DFT results

We ran DFT (LDA) on AlAs3BIn in Pmn21 (remark: doubtful: the gap is so narrow that the bands may be inverted) and found that its hole mass (harmonic mean over directions) is 0.147 m_e.

When Au2BaGeSe4 in I222 is calculated with DFT (r2SCAN), the hole mass (harmonic mean over directions) is 0.502 m_e.

We ran DFT-PBEsol on SrCa2O3 in P-3m1 and found that its hole mass (harmonic mean over directions) is 0.812 m_e, its shear modulus (Hill average) is 70.76 GPa, its Young's modulus (Hill average) is 173.8 GPa, its elastic constant C11 is 196.5 GPa and its elastic constant C12 is 59.92 GPa.

When Cl2F4FrRu in P-1 is calculated with HSE12 (remark: not the ground state; doubtful), the hole mass (harmonic mean over directions) is 2.138 m_e.